When the surface reaction Si3H8* → SiH3SiHSiH3* + H* on the (111) face of NiSi with mixed Ni–Si termination and 1.9 preadsorbed OCH(CH3)CH2N(CH3)2 per nm² (1.54 nm² cell, dmap: 1-dimethylamino-2-propoxide) is calculated with harmonic transition-state theory on optB88-vdW//rev-vdW-DF2 (remark: the same calculation in rev-vdW-DF2 missed its lab check on clean surfaces' barriers; an adsorbed state may be short-lived; it may split as it lands; the layer has a lower arrangement that the search missed), the log10 of the forward rate constant in s⁻¹ (200 °C) is 8.7, the log10 of the forward rate constant in s⁻¹ (300 °C) is 9.2 and the log10 of the forward rate constant in s⁻¹ (400 °C) is 9.5.
We ran harmonic transition-state theory on optB88-vdW//rev-vdW-DF2 on the reaction Hf(NH3)Cl3* → Hf(HCl)(NH2)Cl2* on Hf/N-terminated HfN(100) (remark: the same calculation in rev-vdW-DF2 missed its lab check on barriers) and found that its log10 of the forward rate constant in s⁻¹ (200 °C) is -3.8, its log10 of the forward rate constant in s⁻¹ (300 °C) is -0.9, its log10 of the forward rate constant in s⁻¹ (400 °C) is 1.2 and its log10 of the backward rate constant in s⁻¹ (300 °C) is 12.0.
When the surface step TiBr4* + SiCl3* → TiBr3* + SiBrCl3* at the Si-terminated (210) surface of TiSi (axes b < c < a) is calculated with harmonic transition-state theory on optB88-vdW//rev-vdW-DF2 (remark: the same calculation in rev-vdW-DF2 missed its lab check on barriers; only an estimate, as no saddle converged), the log10 of the forward rate constant in s⁻¹ (200 °C, per site at unit coverages) is -2.2, the log10 of the forward rate constant in s⁻¹ (300 °C, per site at unit coverages) is 0.6, the log10 of the forward rate constant in s⁻¹ (400 °C, per site at unit coverages) is 2.5 and the log10 of the backward rate constant in s⁻¹ (300 °C, per site at unit coverages) is 13.1.
When the surface reaction Mo(NH2)(CO)5(ads) → Mo(NH2)(CO)4(ads) + CO(ads) on Mo/N-terminated β-Mo2N(001) is calculated with harmonic transition-state theory on r2SCAN+rVV10//rev-vdW-DF2 (remark: the same calculation in rev-vdW-DF2 missed its lab check on barriers; only an estimate, as no saddle converged), the log10 of the forward rate constant in s⁻¹ (200 °C) is 12.0, the log10 of the forward rate constant in s⁻¹ (300 °C) is 12.1 and the log10 of the forward rate constant in s⁻¹ (400 °C) is 12.2.
When the reaction (CH3)2NNH2* → N(CH3)2* + NH2* on Rh(111) precovered with 2.5 Me-amd per nm² (1.57 nm² cell, Me-amd: N,N'-dimethylacetamidinate) is calculated with harmonic transition-state theory on optB88-vdW//rev-vdW-DF2 (remark: the same calculation in rev-vdW-DF2 missed its lab check on clean surfaces' barriers; may be too fast, as any rise to the separated fragments isn't counted), the log10 of the forward rate constant in s⁻¹ (200 °C) is 10.5, the log10 of the forward rate constant in s⁻¹ (300 °C) is 11.0 and the log10 of the forward rate constant in s⁻¹ (400 °C) is 11.4.
When the reaction HfCpCl3* + SiH3* → HfCpCl2* + SiH3Cl* on Si-terminated HfSi(210) (axes b < c < a) is calculated with harmonic transition-state theory on optB88-vdW//rev-vdW-DF2 (remark: the same calculation in rev-vdW-DF2 missed its lab check on barriers), the log10 of the forward rate constant in s⁻¹ (200 °C, per site at unit coverages) is 4.2, the log10 of the forward rate constant in s⁻¹ (300 °C, per site at unit coverages) is 5.7, the log10 of the forward rate constant in s⁻¹ (400 °C, per site at unit coverages) is 6.8 and the log10 of the backward rate constant in s⁻¹ (300 °C, per site at unit coverages) is 6.5.
When the dissociation of adsorbed H2O into adsorbed OH and H on Ru(10-15) with 1.8 preadsorbed ethylbenzene molecules per nm² (1.69 nm² cell, PhEt: ethylbenzene) is calculated with harmonic transition-state theory on rev-vdW-DF2 (remark: this method missed its lab check on clean surfaces' barriers), the log10 of the forward rate constant in s⁻¹ (200 °C) is 7.5, the log10 of the forward rate constant in s⁻¹ (300 °C) is 8.4, the log10 of the forward rate constant in s⁻¹ (400 °C) is 9.1 and the log10 of the backward rate constant in s⁻¹ (300 °C, per site at unit coverages) is 0.3.
We ran harmonic transition-state theory on RPBE//rev-vdW-DF2 on the fragmentation of surface-bound SiBr2CH3 into surface-bound CH3 and SiBr2 on the silicon-terminated (10-11) face of MoSi2 in its hexagonal form (remark: only an estimate, as no saddle converged) and found that its log10 of the forward rate constant in s⁻¹ (200 °C) is 2.4, its log10 of the forward rate constant in s⁻¹ (300 °C) is 4.2, its log10 of the forward rate constant in s⁻¹ (400 °C) is 5.4 and its log10 of the backward rate constant in s⁻¹ (300 °C, per site at unit coverages) is 2.0.
When the reaction Zr(CH3O)(MeCp)2(CH3)* + H* → Zr(MeCp)2(CH3)* + CH3OH* on Si-terminated ZrSi2(021) (axes c < a < b) is calculated with harmonic transition-state theory on optB88-vdW//rev-vdW-DF2 (remark: the same calculation in rev-vdW-DF2 missed its lab check on barriers; only an estimate, as no saddle converged), the log10 of the forward rate constant in s⁻¹ (200 °C, per site at unit coverages) is -10.6, the log10 of the forward rate constant in s⁻¹ (300 °C, per site at unit coverages) is -6.5, the log10 of the forward rate constant in s⁻¹ (400 °C, per site at unit coverages) is -3.6 and the log10 of the backward rate constant in s⁻¹ (300 °C, per site at unit coverages) is 3.7.
When the reaction CN* → C* + N* on Al/Cu-terminated η2-CuAl(001) (axes b < c < a) is calculated with harmonic transition-state theory on rev-vdW-DF2 (remark: this method missed its lab check on barriers), the log10 of the forward rate constant in s⁻¹ (200 °C) is -16.4, the log10 of the forward rate constant in s⁻¹ (300 °C) is -11.4, the log10 of the forward rate constant in s⁻¹ (400 °C) is -7.9 and the log10 of the backward rate constant in s⁻¹ (300 °C, per site at unit coverages) is -3.2.
When the SiI2-elimination step cyclo[CH(SiI2)CHCHCHCH]* → (Cp)* + SiI2* on a Sc/Si-terminated ScSi(010) slab (cell axes ordered c < a < b) is calculated with harmonic transition-state theory on optB88-vdW//rev-vdW-DF2 (remark: the same calculation in rev-vdW-DF2 missed its lab check on barriers; a reactant or product has no intact minimum; further bonds break past the saddle), the log10 of the forward rate constant in s⁻¹ (200 °C) is 7.5, the log10 of the forward rate constant in s⁻¹ (300 °C) is 8.5 and the log10 of the forward rate constant in s⁻¹ (400 °C) is 9.3.
We ran harmonic transition-state theory on rev-vdW-DF2 on the reaction Ta(CH3)2(NH2)Cl2* + H* → Ta(CH3)(NH2)Cl2* + CH4* on N-terminated ε-TaN(10-11) (remark: this method missed its lab check on barriers; a bond is so stretched that an adsorbate may be little more than its pieces; the barrier may be far too high, as the path may not begin at the reactant's lowest pose) and found that its log10 of the forward rate constant in s⁻¹ (200 °C, per site at unit coverages) is -3.9, its log10 of the forward rate constant in s⁻¹ (300 °C, per site at unit coverages) is -0.9 and its log10 of the forward rate constant in s⁻¹ (400 °C, per site at unit coverages) is 1.3.
We ran harmonic transition-state theory on RPBE//rev-vdW-DF2 on the reaction Si2Cl6* → SiCl2SiCl3* + Cl* on Co/Si-terminated CoSi(100) precovered with 1.9 (EtCp) per nm² (1.56 nm² cell) (remark: may be too fast, as any rise to the separated fragments isn't counted; the reactant is unbound in this method, so this means little) and found that its log10 of the forward rate constant in s⁻¹ (200 °C) is 12.2, its log10 of the forward rate constant in s⁻¹ (300 °C) is 12.3 and its log10 of the forward rate constant in s⁻¹ (400 °C) is 12.4.
We ran harmonic transition-state theory on r2SCAN+rVV10//rev-vdW-DF2 on the reaction cyclo[C(CHO)CHCHCHCH]* → cyclo[C(CO)CHCHCHCH]* + H* on Ir(100) (remark: the same calculation in rev-vdW-DF2 missed its lab check on barriers) and found that its log10 of the forward rate constant in s⁻¹ (200 °C) is 7.4, its log10 of the forward rate constant in s⁻¹ (300 °C) is 8.4, its log10 of the forward rate constant in s⁻¹ (400 °C) is 9.1 and its log10 of the backward rate constant in s⁻¹ (300 °C, per site at unit coverages) is 5.1.
We ran harmonic transition-state theory on rev-vdW-DF2 on the AlH3* → AlH2* + H* step on Al-terminated D0₂₃-ZrAl3(110) (remark: this method missed its lab check on barriers) and found that its log10 of the forward rate constant in s⁻¹ (200 °C) is 10.1, its log10 of the forward rate constant in s⁻¹ (300 °C) is 10.8, its log10 of the forward rate constant in s⁻¹ (400 °C) is 11.2, its log10 of the backward rate constant in s⁻¹ (300 °C, per site at unit coverages) is 11.6 and its log10 of the reaction probability per collision from the gas (300 °C) is 0.0.
When HBr* → Br* + H* on Al3Sc(111) (Al/Sc-terminated) with 8.6 Br/nm² preadsorbed (periodic surface cell of 1.16 square nanometres) is calculated with harmonic transition-state theory on optB88-vdW//rev-vdW-DF2 (remark: the same calculation in rev-vdW-DF2 missed its lab check on clean surfaces' barriers; the barrier may be too low, as DFT didn't follow the whole path), the log10 of the forward rate constant in s⁻¹ (200 °C) is 4.8, the log10 of the forward rate constant in s⁻¹ (300 °C) is 6.0, the log10 of the forward rate constant in s⁻¹ (400 °C) is 6.9, the log10 of the backward rate constant in s⁻¹ (300 °C, per site at unit coverages) is 3.7 and the log10 of the reaction probability per collision from the gas (300 °C, if the layer doesn't block it) is -6.1.
When the reaction Co(Me-amd)2* → Co(Me-amd)* + Me-amd* on Co(0001) (Me-amd: N,N'-dimethylacetamidinate) is calculated with harmonic transition-state theory on r2SCAN+rVV10//rev-vdW-DF2 (remark: the same calculation in rev-vdW-DF2 missed its lab check on barriers; its magnetic state may differ from rev-vdW-DF2's; may be bound too weakly, as this method favours another spin), the log10 of the forward rate constant in s⁻¹ (200 °C) is 7.6, the log10 of the forward rate constant in s⁻¹ (300 °C) is 8.8, the log10 of the forward rate constant in s⁻¹ (400 °C) is 9.6, the log10 of the backward rate constant in s⁻¹ (300 °C, per site at unit coverages) is 4.6 and the log10 of the reaction probability per collision from the gas (300 °C) is 0.0.
When the surface reaction AlH(CH3)2(ads) → Al(CH3)2(ads) + H(ads) on Al/Ni-terminated NiAl(110) with 22.4 Ni adatoms per nm² (periodic surface cell of 0.94 square nanometres) is calculated with harmonic transition-state theory on r2SCAN+rVV10//rev-vdW-DF2 (remark: the same calculation in rev-vdW-DF2 missed its lab check on clean surfaces' barriers; the surface itself rearranges; may include the slab's own magnetism; the program warned about an electronic state; the layer rearranges into a higher form than its reference, and a lower one may exist; an adsorbed state may be short-lived; it may split as it lands), the log10 of the forward rate constant in s⁻¹ (200 °C) is 12.6, the log10 of the forward rate constant in s⁻¹ (300 °C) is 12.7 and the log10 of the forward rate constant in s⁻¹ (400 °C) is 12.8.
When Si2H6* → SiH3SiH2* + H* on Mo(110) precovered with 3.6 Br/nm² (periodic surface cell of 1.12 square nanometres) is calculated with harmonic transition-state theory on optB88-vdW//rev-vdW-DF2 (remark: the same calculation in rev-vdW-DF2 missed its lab check on clean surfaces' barriers; an adsorbate has partly split; it may split as it lands; may be too fast, as any rise to the separated fragments isn't counted; a reactant or product has no intact minimum; further bonds break past the saddle), the log10 of the forward rate constant in s⁻¹ (200 °C) is 13.0, the log10 of the forward rate constant in s⁻¹ (300 °C) is 13.0 and the log10 of the forward rate constant in s⁻¹ (400 °C) is 13.1.
When CH3C(CH)O* dissociation into CH3CO* and CH* on Pt(111) is calculated with harmonic transition-state theory on RPBE//rev-vdW-DF2, the log10 of the forward rate constant in s⁻¹ (200 °C) is 2.8, the log10 of the forward rate constant in s⁻¹ (300 °C) is 4.5, the log10 of the forward rate constant in s⁻¹ (400 °C) is 5.7 and the log10 of the backward rate constant in s⁻¹ (300 °C, per site at unit coverages) is -0.9.
We ran harmonic transition-state theory on RPBE//rev-vdW-DF2 on the reaction Ru(dmbd)(CO)3* → Ru(CH3C(CH2)C(CH2)CH2)(CO)3* + H* on Al-terminated RuAl(100) precovered with 1.2 dmbd per nm² (1.61 nm² cell, dmbd: 2,3-dimethylbutadiene) (remark: the barrier may be far too high, as the path may not begin at the reactant's lowest pose; may be too fast, as any rise to the separated fragments isn't counted; the reactant is unbound in this method, so this means little) and found that its log10 of the forward rate constant in s⁻¹ (200 °C) is -6.8, its log10 of the forward rate constant in s⁻¹ (300 °C) is -3.5 and its log10 of the forward rate constant in s⁻¹ (400 °C) is -1.1.
We ran harmonic transition-state theory on RPBE//rev-vdW-DF2 on *Al(CH3)3 → *Al(CH3)2 + *CH3 on the Al-terminated (10-11) facet of Ni2Al3 (remark: the saddle has no imaginary mode on a rigid slab) and found that its log10 of the forward rate constant in s⁻¹ (200 °C) is 12.9, its log10 of the forward rate constant in s⁻¹ (300 °C) is 12.8, its log10 of the forward rate constant in s⁻¹ (400 °C) is 12.8, its log10 of the backward rate constant in s⁻¹ (300 °C, per site at unit coverages) is 6.8 and its log10 of the reaction probability per collision from the gas (300 °C) is -2.0.
When the reaction Al(iPr-amd)I2* → Al(iPr-amd)I* + I* on Al/Cu-terminated θ-CuAl2(101) (iPr-amd: N,N'-diisopropylacetamidinate) is calculated with harmonic transition-state theory on rev-vdW-DF2 (remark: this method missed its lab check on barriers), the log10 of the forward rate constant in s⁻¹ (200 °C) is 11.6, the log10 of the forward rate constant in s⁻¹ (300 °C) is 11.8, the log10 of the forward rate constant in s⁻¹ (400 °C) is 11.9, the log10 of the backward rate constant in s⁻¹ (300 °C, per site at unit coverages) is 7.1 and the log10 of the reaction probability per collision from the gas (300 °C) is 0.0.
We ran harmonic transition-state theory on rev-vdW-DF2 on the reaction NiCp(NO)* → Ni(cyclo[CCHCHCHCH])(NO)* + H* on Ni-terminated δ-Ni2Si(100) (axes b < a < c) precovered with 4.8 I per nm² (periodic surface cell of 1.05 square nanometres) (remark: this method missed its lab check on clean surfaces' barriers; may be too fast, as any rise to the separated fragments isn't counted) and found that its log10 of the forward rate constant in s⁻¹ (200 °C) is 0.0, its log10 of the forward rate constant in s⁻¹ (300 °C) is 2.3, its log10 of the forward rate constant in s⁻¹ (400 °C) is 3.9 and its log10 of the reaction probability per collision from the gas (300 °C, if the layer doesn't block it) is -3.2.
We ran harmonic transition-state theory on rev-vdW-DF2 on Ti(CH3)Cl3* dissociation to Ti(CH2)Cl3* + H* on the (110) face of Al-terminated Al3Ti carrying 7.1 CH3 per nm² (periodic surface cell of 1.4 square nanometres) (remark: this method missed its lab check on clean surfaces' barriers; an adsorbed state may be short-lived; the layer has a lower arrangement that the search missed; the layer rearranges into a higher form than its reference, and a lower one may exist; the search may have missed a lower arrangement of the layer; the layer is metastable; a lower path may have been missed; may be too fast, as any rise to the separated fragments isn't counted) and found that its log10 of the forward rate constant in s⁻¹ (200 °C) is -7.2, its log10 of the forward rate constant in s⁻¹ (300 °C) is -3.9 and its log10 of the forward rate constant in s⁻¹ (400 °C) is -1.5.
We ran harmonic transition-state theory on RPBE//rev-vdW-DF2 on the reaction AlH2(EtCp)* → AlH2* + (EtCp)* on Al/Co-terminated CoAl(110) (remark: an adsorbate's ring lies on the surface, and has nearly left its metal; the saddle has no imaginary mode on a rigid slab; may include the slab's own magnetism) and found that its log10 of the forward rate constant in s⁻¹ (200 °C) is 9.4, its log10 of the forward rate constant in s⁻¹ (300 °C) is 10.1 and its log10 of the forward rate constant in s⁻¹ (400 °C) is 10.6.
When the conversion of adsorbed Ti(CH3)Cl3 and adsorbed hydrogen into adsorbed TiCl3 and adsorbed CH4 on Si/Ti-terminated Ti5Si3(0001) is calculated with harmonic transition-state theory on rev-vdW-DF2 (remark: this method missed its lab check on barriers; the program warned about an electronic state; a much lower path may exist), the log10 of the forward rate constant in s⁻¹ (200 °C, per site at unit coverages) is -7.4, the log10 of the forward rate constant in s⁻¹ (300 °C, per site at unit coverages) is -3.8, the log10 of the forward rate constant in s⁻¹ (400 °C, per site at unit coverages) is -1.3 and the log10 of the backward rate constant in s⁻¹ (300 °C, per site at unit coverages) is -6.0.
We ran harmonic transition-state theory on rev-vdW-DF2 on the reaction Ir(CH3C(O)CHC(CH2)O)(acac)* → Ir(acac)* + CH3C(O)CHC(CH2)O* on Si-terminated IrSi(011) (axes b < a < c) (acac: acetylacetonate) (remark: this method missed its lab check on barriers; the barrier may be far too high, as the path may not begin at the reactant's lowest pose) and found that its log10 of the forward rate constant in s⁻¹ (400 °C) is 6.6 and its log10 of the backward rate constant in s⁻¹ (300 °C, per site at unit coverages) is -0.6.
When splitting of SiH3SiH* into SiH3* + SiH* on the mixed cobalt/silicon-terminated CoSi2(110) surface is calculated with harmonic transition-state theory on rev-vdW-DF2 (remark: this method missed its lab check on barriers; the barrier may be far too high, as the path may not begin at the reactant's lowest pose), the log10 of the forward rate constant in s⁻¹ (200 °C) is 2.8, the log10 of the forward rate constant in s⁻¹ (300 °C) is 4.7, the log10 of the forward rate constant in s⁻¹ (400 °C) is 6.1 and the log10 of the backward rate constant in s⁻¹ (300 °C, per site at unit coverages) is 3.1.
We ran harmonic transition-state theory on optB88-vdW//rev-vdW-DF2 on the reaction Mo(N(CH3)2)4* → Mo(N(CH3)2)3* + N(CH3)2* on Si-terminated Mo5Si3(110) (remark: the same calculation in rev-vdW-DF2 missed its lab check on barriers; the barrier may be far too high, as the top wasn't joined to the reactant; no saddle, as the path falls straight to the products) and found that its log10 of the forward rate constant in s⁻¹ (200 °C) is 8.6, its log10 of the forward rate constant in s⁻¹ (300 °C) is 9.2, its log10 of the forward rate constant in s⁻¹ (400 °C) is 9.6, its log10 of the backward rate constant in s⁻¹ (300 °C, per site at unit coverages) is -2.8 and its log10 of the reaction probability per collision from the gas (300 °C) is 0.0.